Task: estimate the DD-PBE0 on HSE06 geometries result for substitutional Cd on the Ga site paired with substitutional F on the N site in wurtzite gallium nitride (charge 0, spin 1/2, about C1 symmetry, nucleus: Ga with 3 N at 1.94 to 1.96 Å, with the most spin) (remark: this charge is never the stable one).
Answer: quadrupole coupling eQVzz/h of ⁶⁹Ga 36.4 MHz and net spin on the atom (in its Voronoi cell) 0.302 electrons

Q: What does r2SCAN+rVV10 give for the short-circuited TiN(111)/Pca2_1-Hf0.5Zr0.5O2(001)/TiN(111) heterostructure with each electrode terminated by its Ti plane (8 cation planes thick, ordered alloy, rock-salt TiN strained to fit the film, abrupt single-domain model, polarization counted from cubic fluorite, with Nb in place of the metal of the electrode's first plane at its top interface, polarized away from the top interface) (remark: not checked against measurements; the film became distorted at an interface)?
A: The out-of-plane zero-field polarization of the structure in the film's middle (counted from cubic fluorite) is 48.8 μC/cm², the electric displacement field in the film's middle is 47.2 μC/cm², the out-of-plane strain in the film's middle (relative to the bulk at the same in-plane lattice) is 0.2 % and the mean out-of-plane polar cation-anion offset in the bulk is 0.29 Å.

Q: What does r2SCAN give for the recoil ejection of O from the surface of aluminum (110) (clean starting surface, added oxygen coverage 4.4 nm⁻²) (kick along the outward normal to the O atom, which has 2 O-Al bonds to the surface and is outermost, 0.90 nm² cell at 0 K) (remark: this method missed its lab check on differences between elements' cohesive energies)?
A: The frozen-atom removal energy (to take neutral O far away with every atom frozen) is 8.54 eV.

Q: What does r2SCAN ΔSCF give for a Mo atom (bonded to 10 Mo at 2.58 to 3.23 Å and 1 Ti at 3.02 Å; bonded to the added Ti; in the electrode's outer plane) at Ti on Al's site (2.3 Å into the amorphous Al2O3 from the electrode's outer plane) in a stack of sandwich of non-crystalline Al2O3 between molybdenum (110) slabs enriched in oxygen by 6.2 atoms per nm² (remark: atoms' shifts narrowly missed their lab check; one small model of the interface; the stack has a lower, rebuilt form; includes a wider rearrangement of the stack; atoms move off their sites)?
A: The core-level Mo 3d5/2 binding energy (from the Fermi level, calibrated to one measured line) is 227.91 eV and the core-level Mo 3d binding-energy shift (relative to the mean line inside the electrode without the defect) is -0.16 eV.